DFT results

free-standing (001) slab of tetragonal (P42/nmc) HfO2 with 6 cation layers, hkl in the 3.6 × 3.6 × 5.2 Å cell setting, 2 HCl/25 Å² adsorbed on each face by HSE06 on r2SCAN+rVV10 geometries (remark: not checked against measurements; sensitive to the arrangement of H) => vacuum-level difference ΔE_vac between the two sides (absolute value) 0.01 eV, change in ionization potential relative to the bare film (from the bulk VBM, averaged over both surfaces) 0.92 eV
corundum-type gallium oxide, Zr-on-Ga substitution (Zr(Ga)), defect charge +1, conc. 1E20 cm-3, temp. 300 K, relaxation-time approx., w/o free-carrier scattering by PBEsol (partly with r2SCAN force constants) + T-matrix and Boltzmann transport (remark: the same calculation in r2SCAN missed its lab check on dopants that give free carriers; the defect's scattering is probably a little low) => ν at 50% cumulative κL 2.4 THz, cutoff phonon mean free path for 50% accumulation of κ_lat 62 nm
wurtzite Ga0.75Sc0.25N with B on 16.7% of the cation sites, stress-free, one quasi-random Ga28Sc12B8N48 cell, single domain by DFT-PBEsol (remark: not checked against measurements) => stiffness coefficient C11 292 GPa, stiffness coefficient C12 141 GPa, stiffness coefficient C13 122 GPa, stiffness coefficient C33 261 GPa, stiffness coefficient C44 79 GPa
(11-20)-cut slab of B4 (wurtzite, P63mc) ZnO with 10 cationic layers and vacuum on both sides, 1 O_ads (peroxide)/29 Å² on each face by one-shot HSE06 on r2SCAN+rVV10 orbitals and geometries (remark: not checked against measurements; the k-mesh can miss a band edge) => ionization energy averaged over both surfaces 7.31 eV, Eea averaged over the two sides 4.86 eV, computed VBM–CBM gap (counting any surface states) 2.46 eV